Crystal  Symmetry  Method  Result
FrGa3I8  C2/m  r²SCAN+rVV10  average QTAIM atomic volume of Fr 47.3 Å³; average QTAIM atomic volume of Ga 18.5 Å³; average QTAIM atomic volume of I 51.7 Å³
SrAg<sub>5</sub>Se<sub>4</sub>  Immm  r2SCAN meta-GGA  average QTAIM atomic volume of Ag 22.1 Å³; average QTAIM atomic volume of Sr 18.7 Å³; average QTAIM atomic volume of Se 28.1 Å³
BaRh2IrGa4  R-3m  r2SCAN meta-GGA  average QTAIM atomic volume of Ba 29.1 Å³; average QTAIM atomic volume of Rh 20.6 Å³; average QTAIM atomic volume of Ir 18.2 Å³; average QTAIM atomic volume of Ga 15.5 Å³
CdIn4As4S  R3m  r²SCAN+rVV10  average QTAIM atomic volume of Cd 22.5 Å³; average QTAIM atomic volume of In 23.0 Å³; average QTAIM atomic volume of As 32.6 Å³; average QTAIM atomic volume of S 30.8 Å³
SbOSe  C2  r²SCAN+rVV10  average QTAIM atomic volume of Sb 20.8 Å³; average QTAIM atomic volume of O 13.9 Å³; average QTAIM atomic volume of Se 28.9 Å³
ordered Zr<sub>0.75</sub>Ti<sub>0.25</sub>Te  Pmn2<sub>1</sub>  r2SCAN meta-GGA  average QTAIM atomic volume of Zr 17.0 Å³; average QTAIM atomic volume of Ti 13.8 Å³; average QTAIM atomic volume of Te 32.3 Å³
CoRh<sub>2</sub>Ir  I-4m2  r2SCAN meta-GGA  average QTAIM atomic volume of Co 9.8 Å³; average QTAIM atomic volume of Rh 13.8 Å³; average QTAIM atomic volume of Ir 15.9 Å³
Hf2SnN MAX phase  P63/mmc  r2SCAN meta-GGA  average QTAIM atomic volume of Hf 14.2 Å³; average QTAIM atomic volume of Sn 25.9 Å³; average QTAIM atomic volume of N 12.1 Å³
SrGa<sub>2</sub>SnO<sub>6</sub>  R-3  r2SCAN meta-GGA  average QTAIM atomic volume of Sr 19.3 Å³; average QTAIM atomic volume of Ga 7.3 Å³; average QTAIM atomic volume of Sn 10.1 Å³; average QTAIM atomic volume of O 15.5 Å³
YScMgGa  F-43m  r2SCAN meta-GGA  average QTAIM atomic volume of Y 19.0 Å³; average QTAIM atomic volume of Sc 15.1 Å³; average QTAIM atomic volume of Mg 16.9 Å³; average QTAIM atomic volume of Ga 38.1 Å³
CdSb<sub>6</sub>S<sub>8</sub>I<sub>4</sub>  P-1  r²SCAN+rVV10  average QTAIM atomic volume of Cd 17.2 Å³; average QTAIM atomic volume of Sb 22.6 Å³; average QTAIM atomic volume of S 27.5 Å³; average QTAIM atomic volume of I 43.4 Å³
La3Ge3Cl2  C2/m  r²SCAN+rVV10  average QTAIM atomic volume of La 23.1 Å³; average QTAIM atomic volume of Ge 27.1 Å³; average QTAIM atomic volume of Cl 28.3 Å³
Pd<sub>5</sub>BiAs  P4/mmm  r2SCAN meta-GGA  average QTAIM atomic volume of Pd 17.1 Å³; average QTAIM atomic volume of Bi 19.6 Å³; average QTAIM atomic volume of As 14.3 Å³
MgRh<sub>2</sub>Zn<sub>2</sub>  C2/m  r2SCAN meta-GGA  average QTAIM atomic volume of Mg 5.3 Å³; average QTAIM atomic volume of Rh 19.8 Å³; average QTAIM atomic volume of Zn 13.2 Å³
Ba<sub>3</sub>MgIn<sub>2</sub>  P4/mmm  r2SCAN meta-GGA  average QTAIM atomic volume of Ba 32.9 Å³; average QTAIM atomic volume of Mg 46.2 Å³; average QTAIM atomic volume of In 47.0 Å³
Ba<sub>2</sub>Mg<sub>6</sub>Ga<sub>3</sub>  P-62m  r2SCAN meta-GGA  average QTAIM atomic volume of Ba 30.4 Å³; average QTAIM atomic volume of Mg 14.9 Å³; average QTAIM atomic volume of Ga 51.1 Å³
CsLaZnSe3  Cmcm  r²SCAN+rVV10  average QTAIM atomic volume of Cs 38.8 Å³; average QTAIM atomic volume of La 21.6 Å³; average QTAIM atomic volume of Zn 15.0 Å³; average QTAIM atomic volume of Se 39.2 Å³
La4Sn2Si  C2/m  r2SCAN meta-GGA  average QTAIM atomic volume of La 27.2 Å³; average QTAIM atomic volume of Sn 41.1 Å³; average QTAIM atomic volume of Si 35.0 Å³
ZrNiGa2  I4mm  r2SCAN meta-GGA  average QTAIM atomic volume of Zr 14.2 Å³; average QTAIM atomic volume of Ni 14.7 Å³; average QTAIM atomic volume of Ga 16.0 Å³
Sr<sub>3</sub>Zn<sub>8</sub>In<sub>3</sub>  Immm  r2SCAN meta-GGA  average QTAIM atomic volume of Sr 19.2 Å³; average QTAIM atomic volume of Zn 21.0 Å³; average QTAIM atomic volume of In 27.2 Å³
Ba<sub>3</sub>Ag<sub>9</sub>In<sub>2</sub>  Immm  r2SCAN meta-GGA  average QTAIM atomic volume of Ba 26.8 Å³; average QTAIM atomic volume of Ag 24.5 Å³; average QTAIM atomic volume of In 24.7 Å³
Cs<sub>3</sub>Sr(BO<sub>3</sub>)<sub>2</sub>  P-3m1  r2SCAN meta-GGA  average QTAIM atomic volume of Cs 34.5 Å³; average QTAIM atomic volume of Sr 17.0 Å³; average QTAIM atomic volume of B 1.7 Å³; average QTAIM atomic volume of O 17.9 Å³
Y<sub>4</sub>MnOSe<sub>6</sub>  P6<sub>3</sub>mc  r2SCAN meta-GGA  average QTAIM atomic volume of Y 14.7 Å³; average QTAIM atomic volume of Mn 12.2 Å³; average QTAIM atomic volume of O 13.8 Å³; average QTAIM atomic volume of Se 29.5 Å³
Ca<sub>3</sub>Ni<sub>2</sub>Zn<sub>2</sub>Sb<sub>4</sub>  P-3m1  r2SCAN meta-GGA  average QTAIM atomic volume of Ca 14.6 Å³; average QTAIM atomic volume of Ni 19.9 Å³; average QTAIM atomic volume of Zn 17.0 Å³; average QTAIM atomic volume of Sb 36.1 Å³